Calculated properties

## ErRuAuSn [I-4m2]
PET-OMat-S (machine-learned potential) results
remark: doubtful: the cell and its end members may not have kept one structure
E_mix (ref. ErAu2Sn and ErRu2Sn, both Fm-3m): 197.7 meV per atom